Simulation summary

MgCdHg<sub>2</sub>Se<sub>4</sub> in P3m1, -1% biaxial strain parallel to (0001) by r2SCANh -> calculated VBM–CBM gap 0.59 eV
Ru<sub>6</sub>Zn<sub>5</sub>P in Immm by HISS -> calculated VBM–CBM gap 0.00 eV
ZrNbZn<sub>6</sub> in Amm2 by HISS -> calculated VBM–CBM gap 0.00 eV
Cr6SnSi in P3 by hybrid DFT (HSE06) -> calculated VBM–CBM gap 0.00 eV
SrCa<sub>2</sub>N<sub>2</sub> in P-3m1 by LAK -> calculated VBM–CBM gap 2.14 eV
Ti<sub>4</sub>AgAl<sub>5</sub> in P4/mmm by AM05 -> calculated VBM–CBM gap 0.00 eV
Mn<sub>2</sub>Pd<sub>3</sub>Ge in P-3m1, at 6 GPa by hybrid DFT (HSE06) -> calculated VBM–CBM gap 0.00 eV
Ca<sub>2</sub>N<sub>2</sub>Br in C2/c, constrained to the Ca<sub>2</sub>N<sub>2</sub>I lattice by DFT (r2SCAN) -> calculated VBM–CBM gap 0.00 eV
NaPbLaBr<sub>6</sub> in P3 by HSE03 -> calculated VBM–CBM gap 4.09 eV
HfSSe in P2 by rev-vdW-DF2 (remark: doubtful: it relaxed to a cell whose proportions differ from the given one's by over 8%) -> calculated VBM–CBM gap 1.32 eV
MgSiCo<sub>2</sub> in Fm-3m by r2SCAN+SOC -> calculated VBM–CBM gap 0.00 eV
Cd<sub>2</sub>Hg<sub>2</sub>STe<sub>3</sub> in P3m1, +1% biaxial strain parallel to (0001) by rMS-RPBEl -> calculated VBM–CBM gap 0.00 eV
HfZrOsCo in F-43m by PBEsol+DMFT -> calculated VBM–CBM gap 0.00 eV
copper indium sulfide (CuInS<sub>2</sub>) in Aem2 by WC -> calculated VBM–CBM gap 0.00 eV; vs experiment: CuInS2 (I-42d): band gap = 1.53 eV (bulk)
Y<sub>3</sub>Sc<sub>3</sub>In<sub>2</sub>N<sub>8</sub> in P2/m by DFT (PBEsol) -> calculated VBM–CBM gap 0.70 eV
Mo<sub>5</sub>CrN<sub>6</sub> in C2/m, constrained to the Hf<sub>5</sub>CrN<sub>6</sub> lattice by DFT (PBEsol) -> calculated VBM–CBM gap 0.00 eV
Sc<sub>2</sub>AlSi<sub>2</sub> in Immm by hybrid DFT (HSE06) -> calculated VBM–CBM gap 0.00 eV
B11 TiAu in P4/nmm by HSEsol -> calculated VBM–CBM gap 0.00 eV
Pb<sub>4</sub>Sn<sub>3</sub>Te<sub>7</sub> in R3m, under biaxial strain of -3.6% in the (0001) plane, other dimensions fixed by hybrid DFT (HSE06) -> calculated VBM–CBM gap 0.15 eV
C<sub>2</sub>H<sub>6</sub>Cl<sub>5</sub>TaSe in Cmc2<sub>1</sub> by rVV10 -> calculated VBM–CBM gap 2.09 eV
MnBeSe<sub>2</sub> in P-4m2, up-up-down spin configuration by r2SCAN0 -> calculated VBM–CBM gap 3.51 eV
PtCu<sub>5</sub> in P4/mmm by hybrid DFT (HSE06) -> calculated VBM–CBM gap 0.00 eV
Mg2Mn2S3Se in R3m by TASK (remark: not the ground state) -> calculated VBM–CBM gap 2.48 eV
Nb<sub>5</sub>O<sub>2</sub> in I4/mmm by HISS -> calculated VBM–CBM gap 0.00 eV
Y<sub>2</sub>CoPt in P4/mmm by v2-sregTM -> calculated VBM–CBM gap 0.00 eV
RhCo<sub>2</sub>Ir<sub>9</sub> in P4/mmm, constrained to the RhCo<sub>2</sub>Ni<sub>9</sub> lattice by DFT (PBEsol) -> calculated VBM–CBM gap 0.00 eV
RbKZnTe in F-43m by AM05 -> calculated VBM–CBM gap 1.72 eV
InCuAl2O4 in P-6m2 by DFT (r2SCAN) (remark: doubtful: the gap is so narrow that the bands may be crossed or inverted) -> calculated VBM–CBM gap 0.05 eV
La<sub>2</sub>Sc<sub>4</sub>Bi<sub>2</sub>S in Cm by DFT-LDA -> calculated VBM–CBM gap 0.00 eV
GaBP<sub>2</sub> in P-4m2 by SCAN -> calculated VBM–CBM gap 0.75 eV
Ca<sub>2</sub>NiN<sub>2</sub> in C2/m by optB88-vdW -> calculated VBM–CBM gap 0.00 eV
CoPtNi in P3m1, +1.5% biaxial strain parallel to (11-20) by DFT (PBEsol) -> calculated VBM–CBM gap 0.00 eV